{"compound": "amorphous gallium-zinc oxide (1:5 Ga:Zn)", "system": "O atom (bonded to 4 Zn; to 5 Zn without the defect; 2.54 Å from the defect) at an O vacancy (charge +2; the missing O was bonded to 1 Ga and 2 Zn; nearest metals Ga at 2.4 Å, Zn at 2.7 Å, Zn at 2.7 Å, Zn at 2.7 Å and Zn at 2.8 Å)", "method": "r²SCAN", "remark": "such values missed their lab check; a learned potential made the glass", "C_Q (e²qQ/h) of ¹⁷O [MHz]": -2.31, "asymmetry parameter of the nuclear quadrupole interaction": 0.88}
{"compound": "amorphous indium gallium zinc oxide with an atomic ratio of In:Ga:Zn = 3:1:1", "system": "O atom (bonded to 2 In; to 3 In without the defect; 1.92 Å from the defect) at an O vacancy with one H 3.6 Å away (charge -1; as H on metal; the missing O was bonded to 3 In; the metals nearest to the vacant site are Ga at 1.7 Å, In at 1.7 Å, In at 2.3 Å, In at 3.1 Å and In at 3.1 Å)", "method": "LAK on r2SCAN geometries", "remark": "such values missed their lab check; a learned potential made the glass; it may ionize in a larger cell; metals trap two of the electrons, and in HSE06 such forms are almost never as stable as charge +1", "C_Q (e²qQ/h) of ¹⁷O [MHz]": 4.45}
{"compound": "amorphous gallium-zinc oxide (1:2 Ga:Zn)", "system": "O atom (bonded to 1 Ga and 3 Zn; 3.82 Å from the defect) at interstitial H (charge -1; as a hydroxyl; nearest metals Zn at 2.2 Å, Zn at 2.4 Å, Zn at 2.5 Å, Zn at 2.6 Å and Zn at 2.7 Å)", "method": "LAK on r2SCAN geometries", "remark": "such values missed their lab check; a learned potential made the glass; metals trap two of the electrons, and in HSE06 such forms are almost never as stable as charge +1; includes a lasting rearrangement of the glass; the sign means little, as η is near 1", "C_Q (e²qQ/h) of ¹⁷O [MHz]": 2.91}
{"compound": "amorphous Ga2O3", "system": "O atom (bonded to 4 Ga at 1.96 to 2.06 Å), defect-free, quenched sample 6", "method": "LAK on r2SCAN geometries", "remark": "such values missed their lab check; a learned potential made the glass", "C_Q (e²qQ/h) of ¹⁷O [MHz]": -1.77}
{"compound": "amorphous indium-zinc oxide (1:5 In:Zn)", "system": "O atom (neighbours Zn at 1.94 Å (which has 3 O), Zn at 1.97 Å (4 O), Zn at 2.04 Å (4 O), In at 2.14 Å (5 O); 2.63 Å from the defect) at interstitial H (charge -1; as H on metal; nearest metals Zn at 1.6 Å, Zn at 1.6 Å, Zn at 2.6 Å, Zn at 2.7 Å and Zn at 2.9 Å)", "method": "HSE06 on r2SCAN geometries", "remark": "such values missed their lab check; a learned potential made the glass; the structure isn't a minimum in HSE06; usually not the lowest form at this charge; includes a lasting rearrangement of the glass", "C_Q (e²qQ/h) of ¹⁷O [MHz]": -2.01, "asymmetry parameter of the nuclear quadrupole interaction": 0.52}
{"compound": "amorphous indium-zinc oxide (2:1 In:Zn)", "system": "O atom (bonded to 2 In and 1 Zn; 3.04 Å from the defect) at an O vacancy (charge +2; the missing O was bonded to 3 In; nearest metals In at 2.3 Å, In at 2.3 Å, In at 2.4 Å, Zn at 3.1 Å and In at 3.6 Å)", "method": "r²SCAN", "remark": "such values missed their lab check; a learned potential made the glass", "C_Q (e²qQ/h) of ¹⁷O [MHz]": 4.27, "asymmetry parameter of the nuclear quadrupole interaction": 0.86}
{"compound": "amorphous indium-gallium oxide (1:2 In:Ga)", "system": "O atom (bonded to 2 In and 2 Ga; 3.61 Å from the defect) at interstitial H (charge +1; as a hydroxyl; nearest metals Ga at 2.5 Å, In at 2.6 Å, Ga at 2.6 Å, In at 2.7 Å and In at 2.9 Å)", "method": "HSE06 on r2SCAN geometries", "remark": "such values missed their lab check; a learned potential made the glass", "C_Q (e²qQ/h) of ¹⁷O [MHz]": 3.87}
{"compound": "amorphous indium gallium zinc oxide with an atomic ratio of In:Ga:Zn = 10:1:1", "system": "O atom (bonded to 2 In and 1 Zn; 3.05 Å from the defect) at an O vacancy holding two H (charge +2; as one H on metal and a hydroxyl; the missing O was bonded to 3 In and 1 Ga; nearest metals Ga at 1.8 Å, In at 2.2 Å, In at 2.5 Å, In at 2.8 Å and In at 3.6 Å)", "method": "r²SCAN", "remark": "such values missed their lab check; a learned potential made the glass; includes a lasting rearrangement of the glass", "C_Q (e²qQ/h) of ¹⁷O [MHz]": 3.56, "asymmetry parameter of the nuclear quadrupole interaction": 0.48}
{"compound": "amorphous Ga-Zn oxide (Ga:Zn = 1:1)", "system": "O atom (bonded to 3 Ga; 3.54 Å from the defect) at an O vacancy (charge +2; the missing O was bonded to 2 Ga and 1 Zn; nearest metals Zn at 2.1 Å, Ga at 2.1 Å, Ga at 2.5 Å, Ga at 3.1 Å and Ga at 3.7 Å)", "method": "LAK on r2SCAN geometries", "remark": "such values missed their lab check; a learned potential made the glass; includes a lasting rearrangement of the glass", "C_Q (e²qQ/h) of ¹⁷O [MHz]": 3.91}
{"compound": "amorphous indium-gallium oxide (3:1 In:Ga)", "system": "O atom (bonded to 2 In and 1 Ga; to 2 In and 2 Ga without the defect; 2.32 Å from the defect) at an O vacancy (charge +2; the missing O was bonded to 2 In and 2 Ga; nearest metals Ga at 2.2 Å, Ga at 2.3 Å, In at 2.3 Å, In at 2.4 Å and Ga at 3.6 Å)", "method": "LAK on r2SCAN geometries", "remark": "such values missed their lab check; a learned potential made the glass", "C_Q (e²qQ/h) of ¹⁷O [MHz]": 3.82}
{"compound": "amorphous indium gallium zinc oxide with an atomic ratio of In:Ga:Zn = 2:1:3", "system": "O atom (bonded to 1 In, 1 Ga and 1 Zn; 2.84 Å from the defect) at interstitial H (charge -1; as a hydroxyl; nearest metals Zn at 2.4 Å, Ga at 2.4 Å, Zn at 2.4 Å, Zn at 2.7 Å and Ga at 3.1 Å)", "method": "LAK on r2SCAN geometries", "remark": "such values missed their lab check; a learned potential made the glass; it may ionize in a larger cell; metals trap two of the electrons, and in HSE06 such forms are almost never as stable as charge +1", "C_Q (e²qQ/h) of ¹⁷O [MHz]": 4.67}
{"compound": "amorphous indium-zinc oxide (1:2 In:Zn)", "system": "O atom (bonded to 2 In and 2 Zn; 3.96 Å from the defect) at an O vacancy (charge 0; the missing O was bonded to 2 In and 1 Zn; nearest metals Zn at 1.6 Å, In at 1.7 Å, In at 1.8 Å, In at 3.3 Å and Zn at 3.6 Å)", "method": "r²SCAN", "remark": "such values missed their lab check; a learned potential made the glass", "C_Q (e²qQ/h) of ¹⁷O [MHz]": 3.35, "asymmetry parameter of the nuclear quadrupole interaction": 0.57}
{"compound": "amorphous gallium-zinc oxide (2:1 Ga:Zn)", "system": "O atom (bonded to 2 Ga and 1 Zn; 2.77 Å from the defect) (the higher in coupling of 2 such) at interstitial H (charge -1; as H on metal; nearest metals Ga at 1.6 Å, Ga at 2.7 Å, Zn at 3.0 Å, Zn at 3.0 Å and Ga at 3.1 Å)", "method": "LAK on r2SCAN geometries", "remark": "such values missed their lab check; a learned potential made the glass; usually not the lowest form at this charge", "C_Q (e²qQ/h) of ¹⁷O [MHz]": 5.26}
{"compound": "amorphous indium-gallium oxide (2:1 In:Ga)", "system": "O atom (bonded to 2 In and 2 Ga; 3.48 Å from the defect) at an O vacancy holding one H (charge -1; as H on metal; the missing O was bonded to 2 In and 2 Ga; nearest metals In at 1.6 Å, In at 2.0 Å, Ga at 2.2 Å, Ga at 3.0 Å and Ga at 3.3 Å)", "method": "LAK on r2SCAN geometries", "remark": "such values missed their lab check; a learned potential made the glass; it may ionize in a larger cell; metals trap two of the electrons, and in HSE06 such forms are almost never as stable as charge +1; includes a lasting rearrangement of the glass", "C_Q (e²qQ/h) of ¹⁷O [MHz]": -2.71}
{"compound": "amorphous indium gallium zinc oxide with an atomic ratio of In:Ga:Zn = 3:2:1", "system": "O atom (bonded to 1 In and 2 Ga at 1.83 to 2.09 Å), defect-free, quenched sample 3", "method": "LAK on r2SCAN geometries", "remark": "such values missed their lab check; a learned potential made the glass", "C_Q (e²qQ/h) of ¹⁷O [MHz]": 4.07}
{"compound": "amorphous InGaZnO4 (cooled at 3 K/ps)", "system": "O atom (bonded to 1 In, 1 Ga and 1 Zn; 2.86 Å from the defect) at an O vacancy with one H 2.9 Å away (charge -1; as H on metal; the missing O was bonded to 3 In; the metals nearest to the vacant site are In at 1.9 Å, In at 1.9 Å, In at 2.0 Å, Zn at 2.9 Å and Ga at 3.5 Å)", "method": "r²SCAN", "remark": "such values missed their lab check; a learned potential made the glass; metals trap two of the electrons, and in HSE06 such forms are almost never as stable as charge +1; includes a lasting rearrangement of the glass", "C_Q (e²qQ/h) of ¹⁷O [MHz]": 4.99, "asymmetry parameter of the nuclear quadrupole interaction": 0.59}